MgGa2V3O8 in C2/m, (100)-oriented surface, top layer V2O4, then Ga and, on the other side, top layer Ga, then MgVO4 by r2SCAN meta-GGA => mean specific surface energy 1.26 J m⁻², mean tensile surface stress averaged over in-plane directions 1.1 N/m
Co3Fe(PO4)4 in Pm, (010) surface, ending in 2 O over CoFeP2O4 and, on the other side, ending in 2 O over Co2P2O4 by r2SCAN+U => mean specific surface energy 0.37 J m⁻², occupied surface-state level above the bulk VBM 0.31 eV, mean tensile surface stress averaged over in-plane directions -0.5 N/m
Co4Ni3 in Immm, (001)-oriented surface, top layer a half layer of Co, then Ni, Co, Ni, Co and Co and, on the other side, top layer a half layer of Co, then Ni, Co and Co by r2SCAN meta-GGA => mean specific surface energy 2.66 J m⁻², mean tensile surface stress averaged over in-plane directions 2.1 N/m
Sc4In2O in I4/mmm, (101) surface, ending in ScO over Sc and, on the other side, ending in Sc over In by r2SCAN meta-GGA => mean specific surface energy 1.39 J m⁻², mean tensile surface stress averaged over in-plane directions 0.0 N/m
Mn3Ni in P63/mmc, (10-11)-oriented surface, top layer MnNi, then MnNi and, on the other side, top layer 2 Mn, then 2 Mn by r2SCAN meta-GGA => mean specific surface energy 1.95 J m⁻², mean tensile surface stress averaged over in-plane directions 0.1 N/m
ZrMnRh2 in P4/mmm, (100)-oriented surface, top layer ZrRh, then MnRh and, on the other side, top layer MnRh, then ZrRh by r2SCAN meta-GGA => mean specific surface energy 2.04 J m⁻², mean tensile surface stress averaged over in-plane directions 2.6 N/m
Zr3Zn3C in Fd-3m, (110) surface, ending in Zn over 2 Zr and, on the other side, ending in Zr2Zn3C over Zn by r2SCAN meta-GGA => mean specific surface energy 2.00 J m⁻², mean tensile surface stress averaged over in-plane directions 1.6 N/m
MoP4 in C2/c, (110) surface, ending in 2 P over P and, on the other side, ending in P over P and MoP by r2SCAN meta-GGA => mean specific surface energy 1.35 J m⁻², mean tensile surface stress averaged over in-plane directions 1.5 N/m
TmBe13 in Fm-3c, (100)-oriented surface, top layer Tm, then 2 Be and, on the other side, top layer 2 Be, then 2 Be and 5 Be by r2SCAN meta-GGA => mean specific surface energy 2.43 J m⁻², mean tensile surface stress averaged over in-plane directions 1.2 N/m
EuCo2Al9 in P6/mmm, (0001)-oriented surface, top layer EuCo2Al3, then 6 Al and, on the other side, top layer 6 Al, then EuCo2Al3 by r2SCAN meta-GGA => mean specific surface energy 1.55 J m⁻², mean tensile surface stress averaged over in-plane directions 1.4 N/m
BaRu4Sb12 in Im-3, (110)-oriented surface, top layer a half layer of Sb, then Ru2Sb2 and, on the other side, top layer a half layer of Sb, then Sb by r2SCAN meta-GGA => mean specific surface energy 1.06 J m⁻², mean tensile surface stress averaged over in-plane directions 0.1 N/m
RbAgUS3 in Cmcm, (001)-oriented surface, top layer RbAgS, then S and, on the other side, top layer S, then U by r2SCAN+rVV10 => mean specific surface energy 0.65 J m⁻², mean tensile surface stress averaged over in-plane directions -0.1 N/m
HfZrN in P3m1, (10-10)-oriented surface, top layer a half layer of Zr, then N and, on the other side, top layer a half layer of Zr, then Hf by r2SCAN meta-GGA => mean specific surface energy 2.34 J m⁻², mean tensile surface stress averaged over in-plane directions 1.5 N/m
Ba4Al3Ge5 in P-6m2, (10-14) surface, ending in AlGe3 over 4 Ba and, on the other side, ending in Al2Ge2 over 4 Ba by r2SCAN meta-GGA => mean specific surface energy 0.57 J m⁻², mean tensile surface stress averaged over in-plane directions 0.9 N/m
In5SnSb3Te in P1, (1-11)-oriented surface, top layer 3 In (out of 5 In), then SnSb3Te and, on the other side, top layer 2 In (out of 5 In), then SnSb3Te by r2SCAN+rVV10 => mean specific surface energy 0.73 J m⁻², mean tensile surface stress averaged over in-plane directions 1.0 N/m
Zr2Ni7 in C2/m, (110) surface, ending in Ni over 2 Ni and, on the other side, ending in Ni over Zr, Ni and Zr by r2SCAN meta-GGA => mean specific surface energy 2.45 J m⁻², mean tensile surface stress averaged over in-plane directions 1.5 N/m
ordered SnSe0.75S0.25 in Pm, (102)-oriented surface, top layer S, then Se and, on the other side, top layer Se, then Se and 2 Sn by r2SCAN+rVV10 => mean specific surface energy 0.37 J m⁻², mean tensile surface stress averaged over in-plane directions 0.1 N/m
ordered Zr0.5Ti1.5Cu in P4mm, (101)-oriented surface, top layer Cu, then Cu and ZrTi and, on the other side, top layer 2 Ti, then ZrTi by r2SCAN meta-GGA => mean specific surface energy 2.21 J m⁻², mean tensile surface stress averaged over in-plane directions 2.1 N/m
Cr3SnN in P-4m2, (001)-oriented surface, top layer Cr, then N and, on the other side, top layer CrSn, then Cr by r2SCAN meta-GGA => mean specific surface energy 1.22 J m⁻², mean tensile surface stress averaged over in-plane directions 3.2 N/m
Ni4FeS4 in I-42m, (112)-oriented surface, top layer Fe, then 4 S and, on the other side, top layer 4 Ni, then 4 S by r2SCAN meta-GGA => mean specific surface energy 0.59 J m⁻², mean tensile surface stress averaged over in-plane directions -0.1 N/m
tricopper silicide in I4/mmm, (101)-oriented surface, top layer Cu, then Cu and Si and, on the other side, top layer Cu, then Si by r2SCAN meta-GGA => mean specific surface energy 1.60 J m⁻², mean tensile surface stress averaged over in-plane directions 0.9 N/m
Tb2Ni2In in Cmmm, (001)-oriented surface, top layer 2 Tb, then Ni2In and, on the other side, top layer Ni2In, then 2 Tb by r2SCAN meta-GGA => mean specific surface energy 1.51 J m⁻², mean tensile surface stress averaged over in-plane directions 1.1 N/m
CrSn3Se6 in R3, (10-11)-oriented surface, top layer a half layer of Se, then Sn by r2SCAN+rVV10 => mean specific surface energy 0.45 J m⁻², mean tensile surface stress averaged over in-plane directions 0.6 N/m
CuRhSnS4 in Imma, (001)-oriented surface, top layer 2 S, then 2 Sn and, on the other side, top layer Cu, then Rh2S4 by r2SCAN meta-GGA => mean specific surface energy 0.77 J m⁻², occupied surface-state level above the bulk VBM 0.39 eV, mean tensile surface stress averaged over in-plane directions 0.5 N/m
Mn2RuSi in F-43m, (100)-oriented surface, top layer MnRu, then MnSi and, on the other side, top layer MnSi, then MnRu by r2SCAN meta-GGA => mean specific surface energy 1.99 J m⁻², mean tensile surface stress averaged over in-plane directions 3.3 N/m
ordered CuIn0.5Ga0.5S2 in I-4, (110)-oriented surface, top layer S, then CuGa and, on the other side, top layer CuInS2, then S by r2SCAN meta-GGA => mean specific surface energy 0.53 J m⁻², mean tensile surface stress averaged over in-plane directions 0.2 N/m
V3Te in Pm-3n, (111)-oriented surface, top layer 3 V, then Te and, on the other side, top layer Te, then 3 V by r2SCAN meta-GGA => mean specific surface energy 2.05 J m⁻², mean tensile surface stress averaged over in-plane directions 2.3 N/m
ε-Au3In, (010)-oriented surface, top layer AuIn, then 2 Au and, on the other side, top layer 2 Au, then AuIn by r2SCAN meta-GGA => mean specific surface energy 0.77 J m⁻², mean tensile surface stress averaged over in-plane directions -0.2 N/m
La2InGe2 in P4/mbm, (100) surface, ending in In over Ge and, on the other side, ending in Ge over La by r2SCAN meta-GGA => mean specific surface energy 0.85 J m⁻², mean tensile surface stress averaged over in-plane directions 0.7 N/m
YRh5 in P6/mmm, (10-11)-oriented surface, top layer a half layer of Rh, then Rh and Rh and, on the other side, top layer a half layer of Rh, then YRh2 by r2SCAN meta-GGA => mean specific surface energy 1.99 J m⁻², mean tensile surface stress averaged over in-plane directions 1.8 N/m
CrNb4S8 in P63/mmc, (10-11)-oriented surface, top layer a half layer of S, then Cr, 2 S, 2 S and 4 Nb and, on the other side, top layer a half layer of S, then 2 S and 4 Nb by r2SCAN meta-GGA => mean specific surface energy 1.01 J m⁻², mean tensile surface stress averaged over in-plane directions 0.9 N/m
YNi4In in F-43m, (100)-oriented surface, top layer Y, then 2 Ni and, on the other side, top layer 2 Ni, then In by r2SCAN meta-GGA => mean specific surface energy 1.86 J m⁻², mean tensile surface stress averaged over in-plane directions 2.7 N/m